{"formula": "α-cristobalite SiO2(101) with 4.9 single silanols per nm²", "case": "reaction O-H* + Si(nPr)Cl3 → O-SiCl3* + C3H8 (first ligand exchange), 1.63 nm² cell", "xc": "r2SCAN+rVV10", "q_Bader of the reacting O atom at the TS [e]": -1.59, "q_Bader of the reacting H atom at the TS [e]": 0.50, "q_Bader of the reacting Si atom at the TS [e]": 3.00, "q_Bader of the reacting C atom at the TS [e]": -0.73}
{"formula": "unsupported (1̄01) nanosheet comprising 8 cationic layers of m-HfO₂ (P21/c)", "case": "with 3 × (O replaced by NH) on each face per 35 Å² cell", "xc": "HSE06 on r2SCAN+rVV10 geometries", "remark": "not checked against measurements", "surface energy per unit area (mean of both faces, relative to the crystal and free NH3 and H2O at 0 K) [J/m2]": 2.73, "formation energy relative to bulk monoclinic P21/c and gas-phase NH₃ and H₂O at 0 K [meV per cation]": 738.5, "formation energy per NH replacing one O of the pristine slab, using NH₃ and producing H₂O (negative if favorable) [eV]": 0.911}
{"formula": "zinc-blende SiGe", "case": "Cr atom occupying a Si lattice site (Cr_Si), an ordered alloy, net spin 2 μB at charge 0 and 3 μB at charge -1", "xc": "HSE06 + one-dimensional multiphonon theory", "remark": "may be a broken-symmetry spin state; from an extrapolated curve; other routes probably dominate; such values missed their lab check badly, and real capture can be far faster", "σn (direct multiphonon, 300 K, q = 0) [cm²]": 5.5e-19, "σn (direct multiphonon, 150 K, q = 0) [cm²]": 3.6e-21, "σn (direct multiphonon, 450 K, q = 0) [cm²]": 5.3e-18, "Cn (300 K, direct multiphonon capture, defect charge q = 0 before capture) [cm³/s]": 1.1e-11, "Eσ for electron capture near 300 K, initial charge state q = 0 [eV]": 0.16, "hole capture cross-section σp at 300 K via direct multiphonon emission, defect charge q = -1 before capture [cm²]": 8.8e-20}
{"formula": "amorphous indium-zinc oxide (1:1 In:Zn)", "case": "Zn atom (bonded to 4 O at 1.96 to 2.27 Å), defect-free, quenched sample 3", "xc": "LAK on r2SCAN geometries", "remark": "such values missed their lab check; a learned potential made the glass; the sign means little, as η is near 1", "⁶⁷Zn quadrupolar coupling constant C_Q [MHz]": 21.3}
{"formula": "clean (0001) facet of Ru", "case": "reaction HfI4 → HfI3* + I* at a full inhibitor layer of ethanol (bound by EtOH → C2H5O* + ½ H2; 5.7 per nm²), 1.57 nm² cell", "xc": "r2SCAN+rVV10", "remark": "not checked against measurements; from a constrained structure, not a true saddle; includes a rearrangement of the surface; other bonds change too; the inhibitors move aside, over an unknown barrier; the top may be a constrained point on the way into the layer", "transition-state energy relative to the separated reactants [eV]": 0.47, "shift of the transition-state energy by the inhibitor, inhibited less uninhibited surface, each at its best site [eV]": 6.05}
{"formula": "SiI₄ on clean Si(100)-p(2×2) with buckled dimers", "case": "coverage 0.85 per nm², intact", "xc": "r2SCAN+rVV10", "remark": "at best metastable, as a reacted form is lower in r2SCAN+rVV10", "substrate deformation energy E_def,sub [eV]": 0.11, "deformation energy of the adsorbate [eV]": 0.08, "interaction energy (E_int) of the distorted fragments, adsorbate and surface [eV]": -1.04, "nonlocal dispersion contribution to the adsorption energy [eV]": -0.49, "ΔZPE_ads [eV]": 0.00, "top harmonic vibrational wavenumber of the adsorbate [cm-1]": 402}
{"formula": "layered hexagonal (held flat) AlN with compensating vacancies on 2.08% of the cation sites and compensating vacancies on 2.08% of the N sites", "case": "stress-free, Al47N47 cell", "xc": "r2SCAN+rVV10", "cell volume divided by the number of cation sites [Å³]": 19.46, "axial ratio": 1.253}
{"formula": "clean (110) facet of W", "case": "tetrakis(tert-butoxo)hafnium adsorbed on a full inhibitor layer of bis(dimethylamino)dimethylsilane (bound by SiMe2(NMe2)2 → SiC4H12N* + C2H6N*; 1.3 per nm²), 1.48 nm² cell", "xc": "optB88-vdW//r2SCAN+rVV10", "remark": "not checked against measurements", "adsorption energy of the intact molecule, negative when bound [eV]": -1.17}
{"formula": "amorphous InGaZnO₄", "case": "Zn atom (bonded to 4 O; 2.99 Å from the defect) at an O vacancy holding one H (charge +1; as H on metal; the missing O was bonded to 2 In, 1 Ga and 1 Zn; nearest metals Ga at 1.7 Å, In at 2.4 Å, Zn at 2.6 Å, In at 2.8 Å and Zn at 3.2 Å)", "xc": "LAK on r2SCAN geometries", "remark": "such values missed their lab check; a learned potential made the glass", "⁶⁷Zn quadrupolar coupling constant C_Q [MHz]": 18.0}
{"formula": "C adatom on Mo(110)", "xc": "rev-vdW-DF2", "remark": "this method missed its lab check", "formation energy (reference species: CH₄(g), H₂(g)) [eV]": 0.87}
{"formula": "gaseous BHMe2", "case": "name: dimethylborane", "xc": "B2GP-PLYP-D3(BJ)//ωB97X-D3(BJ)", "ionization energy without geometry relaxation [eV]": 11.30, "ionization energy (adiabatic) [eV]": 10.21}
{"formula": "tetragonal (P42/nmc) Hf0.5Zr0.5O2 with Sn on 6.25% of the cation sites", "case": "stress-free, one quasi-random Hf15Zr15Sn2O64 cell", "xc": "DFT (LDA)", "remark": "not checked against measurements", "min(apc, bpc, cpc) [Å]": 5.020, "bpc (apc ≤ bpc ≤ cpc) [Å]": 5.021, "long-axis lattice parameter of the pseudocubic cell [Å]": 5.120}
{"formula": "sinoite (disilicon dinitride oxide)", "case": "Sb atom occupying a Si lattice site (Sb_Si), charge -1, atom: Sb with 1 O at 2.07 Å and 3 N at 2.07 to 2.17 Å, part of the defect", "xc": "DFT-r2SCAN", "ground-state partial charge on antimony from Bader analysis [e]": 1.80}
{"formula": "bare C54-TiSi2(001)", "case": "reaction Mo(CO)6 → Mo(CO)5* + CO* (with further changes of bonds), 1.57 nm² cell", "xc": "RPBE//r2SCAN+rVV10", "remark": "not checked against measurements; other bonds change too; the slab has a lower form", "reaction energy from the separated reactants to the adsorbed products [eV]": -0.89}
{"formula": "Σ17 (410)[001] symmetric tilt grain boundary in rutile TiO2", "xc": "DFT-r2SCAN", "remark": "not checked against measurements; may depend on the cell's size", "work of separation from the relaxed surface energies of the pristine crystal [J/m2]": 1.25}
{"formula": "gaseous N,N-dimethylpropylamine (NMe2Pr)", "case": "C atom (bonded to 3 H and C), isolated molecule", "xc": "HSE06 ΔSCF on r2SCAN+rVV10 geometries", "C 1s CEBE (vs. vacuum, calibrated to one measured line) [eV]": 290.30, "carbon 1s core-electron binding energy shift (ΔCEBE) from C bonded to 4 H in gaseous CH₄ [eV]": -0.54}